r²SCAN+U run on VPO4·2H2O (space group P2_1/c) finished: formation energy from the elements = -1.85 eV per atom
r²SCAN+rVV10 run on MoScSbO6 (space group Pna2_1) finished: calculated minimum direct band gap = 1.60 eV
r²SCAN run on Au4Ni (space group R-3m) finished: formation energy from the elements = 0.07 eV per atom
r²SCAN run on GeRuO4 (space group P2_1/c) (remark: not an altermagnet) finished: current spin polarization P (maximized over direction) = 0.00 %, maximum altermagnetic spin splitting = 0.00 eV, average altermagnetic spin splitting = 0.000 eV
r²SCAN run on CdRu3W3 (space group Cm) finished: mean atomic volume = 15.7 Å³/atom
r²SCAN run on InBa2F7 (space group P2_1/c) finished: formation energy from the elements = -3.68 eV per atom
PBEsol run on CrMo4TiZr2N3 (space group P4/mmm) finished: crystal density = 8.40 g/cc, formation energy ΔE_cp relative to the most competing phases = 79 meV/atom, DOS at the Fermi level = 0.49 per eV per atom
r²SCAN run on AuMnSi2 (space group P4/mmm) finished: net spin moment = 0.01 μ_B/atom
r²SCAN run on Co2FeB (space group Pnma), (021) slab finished: E_surf = 2.74 J m⁻²
r²SCAN+U run on VCo2O5 (space group C2/c) finished: crystal density = 4.46 g/cc, formation energy ΔE_cp relative to the most competing phases = 91 meV/atom
r²SCAN+rVV10 run on Be3Sb2P4 (space group R3m) finished: formation energy from the elements = -0.04 eV per atom
r²SCAN run on MnYC2 (space group Amm2) finished: modulus of elasticity in shear = 99 GPa, Young's modulus of elasticity = 241 GPa
r²SCAN run on Sr3NiO5 (space group P4/mmm) finished: occupied O p-band center = -1.58 eV
HSE06 run on MoYO3 (space group R3c) finished: average altermagnetic splitting ⟨ΔE⟩ from HSE06 = 0.024 eV
r²SCAN+rVV10 run on CoZnSe2 (space group P-4m2) finished: maximum local magnetic moment = 2.27 Bohr magnetons, volume magnetization μ_0M = 0.00 T, E(lowest non-FM order) − E(FM) = -158 meV per magnetic atom
r²SCAN run on CuK2CsGe4 (space group Pnma), (001) slab finished: ionization potential (IP) = 1.53 eV
r²SCAN run on In2Mg2SrN4 (space group P-3m1) finished: formation energy from the elements = -0.59 eV per atom
r²SCAN run on Ir2YO6 (space group P-31m) finished: bulk modulus K = 165 GPa
r²SCAN run on Ca3Sr2O5 (space group C2/m) finished: net spin moment = 0.00 μ_B/atom
r²SCAN run on Sc2SbSe (space group Pmmn), (012) slab finished: E_surf = 0.91 J m⁻²
PET-MAD, harmonic, on a structure that the potential relaxed and DFT didn't run on InC (space group Pma2) finished: lowest Γ-point optical phonon frequency from a machine-learned potential (negative if imaginary) = -12 cm-1, MLIP highest zone-center phonon frequency without the non-analytical correction = 1556 cm-1, minimum phonon frequency over cell-doubling q-points with a machine-learned interatomic potential (negative values denote imaginary frequencies) = -12 cm-1, highest phonon wavenumber calculated with a machine-learning force field = 1615 cm-1
r²SCAN+U+rVV10 run on CoSn2O2F3 (space group P21/c) finished: maximum local magnetic moment = 2.64 Bohr magnetons, volume magnetization μ_0M = 0.00 T, E(lowest non-FM order) − E(FM) = -12 meV per magnetic atom
r²SCAN+U+rVV10 run on MoWAl2O4Cl8 (space group C2/m) finished: maximum local magnetic moment = 0.51 Bohr magnetons, volume magnetization μ_0M = 0.00 T, E(lowest non-FM order) − E(FM) = -1 meV per magnetic atom
r²SCAN run on MgSc2WTe6 (space group P-1) finished: net spin moment = 0.00 μ_B/atom